Compound & Space group & System & Method & Remark & Result \\
\hline
a-In-Zn-O (cation ratio In:Zn = 1:3) & - & O atom (neighbours Zn at 1.94 Å (which has 4 O), Zn at 1.97 Å (4 O), In at 2.29 Å (5 O), In at 2.47 Å (6 O); 1.57 Å from the defect) at an O vacancy holding one H (charge -1; as H on metal; the missing O was bonded to 2 In and 2 Zn; nearest metals Zn at 1.8 Å, In at 2.0 Å, In at 2.3 Å, Zn at 2.4 Å and Zn at 3.3 Å) & r2SCAN ΔSCF & not checked against measurements; a learned potential made the glass; it may ionize in a larger cell; metals trap two of the electrons, and in HSE06 such forms are almost never as stable as charge +1; without the cell's charged background, about 0.2 eV higher per unit of positive charge & ΔE$_B$(O 1s) with respect to the pristine-film O average -0.69 eV \\
adsorbate-free Ni(110) & - & removal of one surface atom as Ni(g), cell area 0.68 nm² & RPBE//r2SCAN+rVV10 & not checked against measurements; an upper bound; its electronic state is in doubt & lowest-energy removal cost among the sites examined, any ligands taken off the surface 4.45 eV \\
low-density a-InGaZnO$_4$ (ρ = 4.75 g/cm³) & - & O atom (neighbours Ga at 1.86 Å (which has 4 O), Ga at 1.88 Å (3 O), In at 2.15 Å (5 O); 2.36 Å from the defect) at an O vacancy (charge +1; the missing O was bonded to 2 In and 1 Ga; nearest metals Ga at 1.7 Å, In at 2.3 Å, In at 2.3 Å, Ga at 3.3 Å and Zn at 3.3 Å) & LAK on r2SCAN geometries & not checked against measurements; a learned potential made the glass; this form is never the stable one in HSE06 & contact hyperfine parameter for O-17 -123 MHz; ¹⁷O HFC tensor principal value of least magnitude -116 MHz; intermediate-magnitude ¹⁷O A-tensor principal component -116 MHz; ¹⁷O hyperfine principal value (largest in magnitude) -136 MHz \\
pair of neutral He and Sr atoms in vacuum & - & lowest-lying state found, unrestricted orbitals & scalar-relativistic r2SCAN & - & total spin squared ⟨S²⟩ at an interatomic distance of 0.07 Å 6.00; total spin squared ⟨S²⟩ at an interatomic distance of 0.1 Å 6.00; total spin squared ⟨S²⟩ at an interatomic distance of 0.125 Å 2.08; total spin squared ⟨S²⟩ at an interatomic distance of 0.15 Å 2.01; total spin squared ⟨S²⟩ at an interatomic distance of 0.2 Å 2.02; total spin squared ⟨S²⟩ at an interatomic distance of 0.25 Å 2.12 \\
*Al(C2H5)Cl2 → *AlCl2 + *C2H5 on the Al-terminated (110) facet of Al3Ta & - & - & harmonic transition-state theory on RPBE//rev-vdW-DF2 & the saddle is mainly another motion than the bond's breaking & log10 k$_f$(200 °C) in s⁻¹ 5.2; log10 k$_f$(300 °C) in s⁻¹ 6.4; log10 k$_f$(400 °C) in s⁻¹ 7.3; log10 k$_b$ (s⁻¹ per site, unit coverages) at 300 °C 9.4; log10 of the reaction probability per incident gas molecule at 300 °C -2.4 \\
hydroxylated monoclinic HfO2(-111), with 2.3 terminal OH and 2.3 bridging OH per nm² & - & C atom (in C4H13HfN2; bonded to 3 H and N; one of 4 alike) of the adsorbed product of the step O-Hf(NMe2)3* → O-HfH(NMe2)2* + MeN=CH2 (earlier: Hf(NMe2)4 binds at O-H and loses NMe2 as HNMe2), coverage 0.76 per nm² & PBEsol ΔSCF on r2SCAN+rVV10 geometries & its lab check passed, but had no case like this; the product may have lower forms & C 1s core-level binding energy (CLBE, from the surface's pre-adsorption vacuum level, aligned to one measured peak) 290.62 eV \\
O_Se defect in a free-standing 1T-PtSe$_2$ monolayer & - & - & rev-vdW-DF2 & not checked against measurements & formation energy for charge state q = 0, with μ_Se from solid Se and the other species referenced to O$_2$ gas 0.20 eV \\
Σ13 (111) twist grain boundary in fcc Al & - & - & DFT-PBEsol & not checked against measurements & W$_{sep}$ 1.68 J/m² \\
reaction MoCl$_3$(g) → MoCl$_2$(g) + Cl(g) & - & - & CCSD(T)//ωB97X-D3(BJ) & not checked against measurements & D_0 3.93 eV \\
tin substituting for aluminum at the Σ5 (310)[001] symmetric tilt grain boundary in θ-CuAl$_2$ & - & 1 solute atom per 0.91 nm² & DFT-PBEsol & not checked against measurements & E$_{seg}$ at the most stable segregation site, relative to a substitutional site in bulk CuAl$_2$ (negative if bound) -0.25 eV \\
gas-phase reaction ZrCl4(NMe3) → ZrCl4 + NMe3 & - & - & r2SCAN-D4//PBE0-D3(BJ) & not checked against measurements & reaction enthalpy for bond cleavage at 298 K 90.6 kJ/mol \\
β-Si$_3$N$_4$ & P6$_3$/m & C interstitial (C$_{i}$), charge 0, spin 1, about Cs symmetry, nucleus: N with 1 C at 1.40 Å, part of the defect and with the most spin & r2SCAN on HSE06 geometries & - & ¹⁴N nuclear quadrupole coupling constant -1.62 MHz; Voronoi spin population of the atom 1.482 electrons \\
(0001) surface of wurtzite CoO bearing 5.7 bridging OH groups per square nanometre, representing cobalt native oxide & - & reaction O-H* + MoO2Cl2 → O-MoO2Cl* + HCl, supercell area of 1.40 nm² & rev-vdW-DF2//r2SCAN+rVV10 & not checked against measurements; other bonds change too; this method nearly closes the oxide's gap & ΔE$_{rxn}$ (separated reactants → separated products) -1.23 eV \\
N$_2$ adsorbate on the Si termination of HfSi(210) (axis convention b < c < a) & - & - & r2SCAN+rVV10//rev-vdW-DF2 & the same calculation in rev-vdW-DF2 missed its lab check on binding energies & harmonic Gibbs free energy of adsorption at 10 Pa and 200 °C 0.32 eV; harmonic Gibbs free energy of adsorption at 10 Pa and 300 °C 0.53 eV; harmonic Gibbs free energy of adsorption at 10 Pa and 400 °C 0.73 eV \\
pair of neutral S and Sr atoms in vacuum & - & energy: CM frame, scattering: classical, potential: repulsive part, state: lowest found & scalar-relativistic PBE0 & not checked against measurements & σ$_{MT}$(E = 100 eV) 4.09 Å²; σ$_{MT}$(E = 300 eV) 2.40 Å²; σ$_{MT}$(E = 1000 eV) 1.14 Å²; σ$_{MT}$(E = 3000 eV) 0.541 Å² \\
P42/nmc tetragonal ZrO$_2$, Y on 6.25% of cation sites, compensating O vacancies on 1.56% of O sites & - & lattice-matched to the polar phase's (001) plane under -2% biaxial strain, own minimum-energy orientation, cation disorder from a single Zr$_{30}$Y$_2$O$_{63}$ SQS & r2SCAN+rVV10 & - & effective coordination number of Y 7.8; mean interatomic distance from Y to its bonded neighbors 2.302 Å; effective coordination number of Zr 6.9; mean interatomic distance from Zr to its bonded neighbors 2.150 Å; effective coordination number of O 3.5; mean interatomic distance from O to its bonded neighbors 2.159 Å \\
a free-standing (001) film of 6 cation layers cut from θ (C2/m) Al2O3 & - & indexed on a 11.8 × 2.9 × 5.6 Å cell, in-plane lattice relaxed, with areas as cut, bare & HSE06 on r2SCAN+rVV10 geometries & not checked against measurements; the film left that phase as it relaxed, and what it became depends on the search & slab energy in excess of the bulk crystal divided by the total area of both surfaces 1.852 J/m²; energy relative to the bulk α (corundum, R-3c) phase 374.0 meV per cation; magnitude of the vacuum potential step across the slab 0.01 eV \\
gaseous WCl5(OEt) & - & name: pentachloro(ethoxo)tungsten & ωB97X-D3(BJ) & - & max. bond angle Cl-W-O 170 deg \\
C$_2$H$_2$ on CO-precovered Rh(111) (6.0 CO/nm²) & - & A = 1.01 nm² & r2SCAN+rVV10//rev-vdW-DF2 & the same calculation in rev-vdW-DF2 missed its lab check on clean surfaces; the slab's lower magnetic state isn't used & adsorption energy ΔE$_{ads}$ (exothermic negative) -3.12 eV; adsorption energy relative to that on the clean surface (positive = destabilized) 0.03 eV \\
a free-standing (211) film of 5 cation layers cut from antipolar orthorhombic (Pbca) ZrO2 & - & indexed on a 10.1 × 5.3 × 5.1 Å cell, at +1.5% biaxial strain, bare & r2SCAN+rVV10 & not checked against measurements & mean cation q$_{Bader}$ (cation layer 1 from the surface, two-face average) 2.65 e; mean cation q$_{Bader}$ (cation layer 2 from the surface, two-face average) 2.68 e; mean cation q$_{Bader}$ (cation layer 3 from the surface, two-face average) 2.68 e \\
(100) face of bare copper & - & ordered monolayer of the phosphonic acid C2H7O3P (R-PO(OH)2 → RPO3H* + ½ H2, R = ethyl), areal density 4.51 nm⁻², 2-molecule supercell & rev-vdW-DF2 & this kind of calculation missed its lab check & adlayer thickness from the outermost atom of the uncoated surface to that of the adsorbates, disregarding hydrogen 5.0 Å \\
dissociative electron capture by HNO$_3$ in the gas phase giving NO$_2$ + OH⁻ & - & parent molecule: nitric acid & ωB97M-V//ωB97X-D3(BJ) & not checked against measurements & 0 K thermochemical limit for the reaction 0.40 eV \\
gas-phase reaction Hf(iPr)(NMe2)3 → HfH(NMe2)3 + propene & - & - & ωB97M(2)//PBE0-D3(BJ) & not checked against measurements & reaction enthalpy change, ΔH$_{rxn}$ (298 K) 100.0 kJ/mol \\
amorphous Ga-Zn oxide (Ga:Zn = 5:1) & - & Ga atom (neighbours O at 1.84, 1.86, 1.87 and 1.95 Å; nearest metal Ga at 2.96 Å; 3.73 Å from the defect) at an O vacancy (charge +1; the missing O was bonded to 3 Ga; nearest metals Ga at 1.7 Å, Ga at 1.8 Å, Ga at 2.3 Å, Ga at 3.4 Å and Ga at 3.4 Å) & HSE06 on r2SCAN geometries & a learned potential made the glass; this form is never the stable one in HSE06 & spin-up minus spin-down s-electron count in the atomic PAW sphere 0.002 electrons; α minus β p-electron population in the atom's PAW sphere 0.002 electrons; d contribution to the atomic spin moment inside the PAW sphere 0.001 electrons \\